{"formula": "K substituted at the W position in non-crystalline WSi2", "case": "mean over sites", "xc": "RPBE on r2SCAN geometries", "remark": "not checked against measurements; a learned potential made the glass; some hops differ from the host atom's; only 2 sites gave a value; sites were chosen for an easy hop of the host's atom", "E_bind to an adjacent W vacancy (> 0 for attraction) [eV]": 2.29}
{"formula": "RhCl(CO)2* → RhCl(CO)* + CO* on Rh(211) precovered with 7.5 O atoms/nm²", "case": "simulation cell of 1.07 nm² in the surface plane", "xc": "harmonic transition-state theory on optB88-vdW//rev-vdW-DF2", "remark": "the same calculation in rev-vdW-DF2 missed its lab check on clean surfaces' barriers; the barrier may be too high, as the path starts above the reactants' lowest state; the layer rearranges into a higher form than its reference, and a lower one may exist; may be too fast, as any rise to the separated fragments isn't counted", "log₁₀ of the reaction probability per gas-surface collision at 300 °C, without blocking by the layer": 0.0}
{"formula": "gaseous Ga(C5Me5)", "case": "name: (pentamethylcyclopentadienyl)gallium", "xc": "G0W0@ωB97X-D3(BJ)//ωB97X-D3(BJ)", "vertical ionization energy from occupied level 1 (counted from the HOMO, degenerate levels as one) [eV]": 7.9}
{"formula": "wurtzite aluminum nitride", "case": "defect pair of a Zr-on-Al substitution and an Y-on-Al substitution, in its lowest form at each charge", "xc": "HSE06", "remark": "not checked against measurements", "ΔE_f (q = -1, E_F = E_VBM) at a hydrostatic volume change ΔV/V_0 = -1.5% [meV]": 455, "ΔE_f (q = -1, E_F = E_VBM) at a hydrostatic volume change ΔV/V_0 = +1.5% [meV]": -445, "E_form(ε_biax = -2%) − E_form(ε_biax = 0), (001) plane, q = -1, E_F = E_V [meV]": 1464, "E_form(ε_biax = +2%) − E_form(ε_biax = 0), (001) plane, q = -1, E_F = E_V [meV]": -1447, "formation energy at -1% strain under [100] uniaxial stress relative to the unstrained crystal, charge state -1, energetically most favourable orientation, Fermi level at the valence band maximum [meV]": 253, "formation energy at +1% strain under [100] uniaxial stress relative to the unstrained crystal, charge state -1, energetically most favourable orientation, Fermi level at the valence band maximum [meV]": -278}